Simulation summary

Task: estimate the vdW-DF3-opt2 result for Rb2LiCoCl6(11-20) (space group P-3m1, #164) (13.7 Å thick layer).
Answer: electron affinity χ 5.0 eV

Q: What does HISS+SOC give for the (11-20) surface of Ga3Al2P3Sb2 (space group R3m) (8.1 Å film) (remark: doubtful: this k-mesh is coarse for a metal)?
A: The electron affinity χ is 3.9 eV.